[GGA-PBE] In in Im-3m (remark: doubtful): average DOS within approximately ±0.4 eV of the Fermi level = 0.521 states/eV per atom
[LDA] Co1 Ni3 Si8 in C2/m: average DOS within approximately ±0.4 eV of the Fermi level = 0.231 states/eV per atom
[SCAN] Ge1 Si1 Sn1 in P-3m1, phosphorus substituting for silicon (PSi), dopant: P, 25% (remark: doubtful): average DOS within approximately ±0.4 eV of the Fermi level = 0.126 states/eV per atom
[GGA-PBE] nickeline (NiAs) in P63/mmc, (11-20) surface plane, 5.5 Å thick: average DOS within approximately ±0.4 eV of the Fermi level = 0.667 states/eV per atom